Compound & Space group & Functional & Result \\
\hline
Ir2DySi2 & I4/mmm & DFT (r2SCAN) & average volume per atom 16.3 Å³/atom \\
TcOCl$_2$ & Immm & r2SCAN+rVV10 & total magnetic moment per atom 0.00 μB per atom \\
Au$_2$HgTe$_2$ & C2/m & hybrid DFT (HSE06) & calculated E$_{gap}$ 0.44 eV \\
AlZnHf & P6$_3$/mmc & DFT (r2SCAN) & rigidity modulus 89.5 GPa; E-modulus 216 GPa; Poisson's ratio 0.21; D$_{calc}$ 8.88 g/cm3; bulk modulus B 123 GPa; A$_U$ 0.24 \\
Sr3LaTi2O8 & P1 & r2SCAN+U & formation energy per atom -3.40 eV atom⁻¹ \\
GaLa$_2$Si$_3$ & Imm2 & DFT (r2SCAN) & principal component of the electric field gradient at the gallium site -3.24 ×10²¹ V/m²; EFG asymmetry parameter η at the Ga site 0.96; magnitude of the Ga quadrupole coupling constant 13.4 MHz; highest Ga NQR frequency 7.65 MHz \\
KMgSbTe3 & P21/m & r2SCAN+rVV10 & energy separation between the two highest valence bands 0.21 eV \\
Ca2Sn3 & P4/mbm & DFT (r2SCAN) & principal component of the electric field gradient at the calcium site 1.75 ×10²¹ V/m²; EFG asymmetry parameter η at the Ca site 0.50; magnitude of the Ca quadrupole coupling constant 1.72 MHz; highest Ca NQR frequency 0.359 MHz \\
PtCsO$_3$ & P6$_3$/mmc & DFT (r2SCAN) & total magnetic moment per atom 0.00 μB per atom \\
Pu$_2$TlO$_6$ & P$\bar{3}$1m & DFT (r2SCAN) & basal-plane hole effective mass 5.1 m_0; hole effective mass along c 5.5 m_0 \\
Rh$_3$Sr$_2$Sb$_4$ & Fmmm & DFT (r2SCAN) & Rh–Sb nearest-neighbor distance 2.62 Å; Sr–Sb nearest-neighbor distance 3.47 Å \\
C$_{28}$H$_{20}$N$_6$ & P$\bar{1}$ & r2SCAN+rVV10 & E_above_hull 272 meV/atom; cohesive energy per atom 5.30 eV atom⁻¹; D$_{calc}$ 1.36 g/cm3 \\
Pt$_5$Pd$_2$Ta & I4/mmm & DFT (r2SCAN) & ħω_p 3.55 eV; RMS Fermi velocity 2.70 ×10⁵ m/s; electrical resistivity times electron MFP 13.5 ×10⁻¹⁶ Ω m²; smallest principal plasma frequency 2.58 eV; Drude plasma energy (maximum over directions) 3.94 eV; ρλ product along the best axis 11.4 ×10⁻¹⁶ Ω m² \\
Ho$_3$CeK$_4$O$_8$ & R$\bar{3}$m & r2SCAN+U & formation energy per atom -3.08 eV atom⁻¹ \\
Ag$_3$KS$_2$ & Fd$\bar{3}$m & DFT (r2SCAN) & E_above_hull 17 meV/atom; cohesive energy per atom 3.05 eV atom⁻¹; D$_{calc}$ 5.03 g/cm3 \\
V$_4$TaHf & F$\bar{4}$3m & DFT (r2SCAN) & d ln μ/d ln V of the magnetic moment μ 8.22; bulk modulus B 152 GPa \\
AlSr$_3$As$_3$ & Cmce & r2SCAN+rVV10 & slope of E$_g$ versus pressure -22.2 meV/GPa; calculated band gap volume deformation potential 1.07 eV; calculated V(∂E$_g$^dir/∂V) 1.07 eV; bulk modulus B 48.0 GPa \\
Bi$_2$SrBa$_3$O$_9$ & P$\bar{3}$m1 & r2SCAN shifted to the HSE06 gap & ordinary refractive index at 589 nm 2.35; refractive index along the c axis at 589 nm 2.45 \\
La3AgO6 & P2/m & DFT (r2SCAN) & electron band mass 1.70 m_0 \\
InCa$_6$O$_8$ & Fm$\bar{3}$m & hybrid DFT (HSE06) & size of the largest magnetic moment inside any oxygen atomic sphere 0.17 μ_B \\
HgZn(AsO4)(OH) & Pnma & DFT (r2SCAN) & magnitude of the H quadrupole coupling constant 0.259 MHz; highest H NQR frequency 0.196 MHz; principal component of the electric field gradient at the arsenic site 4.37 ×10²¹ V/m²; EFG asymmetry parameter η at the As site 0.36; magnitude of the As quadrupole coupling constant 32.9 MHz; highest As NQR frequency 16.8 MHz \\
full-Heusler GaFeCo$_2$ & - & DFT (r2SCAN) & L* value 86; a* coordinate in CIELAB color space -10; yellowness (b*) 12; C*$_{ab}$ 15 \\
Am$_5$As$_2$O$_{10}$Cl & C2/m & DFT (r2SCAN) & conduction-band density-of-states effective mass 12 m_0; effective DOS N$_c$ (T = 300 K) 1e+21 per cm³; energy of the next same-spin conduction band above the lowest conduction band 0.00 eV; hole eff. mass 21 m_0; DOS effective mass m*$_{DOS}$ (holes) 12 m_0; N$_V$ (300 K) 1e+21 per cm³ \\
Cr2AlScS6 & R3 & DFT (r2SCAN) & Al–S nearest-neighbor distance 2.39 Å; Cr–S nearest-neighbor distance 2.39 Å; Sc–S nearest-neighbor distance 2.53 Å \\